crystal	space group	system	method	result
Th₂SbN₂	I4/mmm	-3% biaxial strain in the (001) plane	r2SCAN+SOC	calculated bandgap 0.00 eV
HfAuGe	I4/mmm	-	vdW-DF2	DOS near E_F (about ±0.2 eV) 0.265 states/eV per atom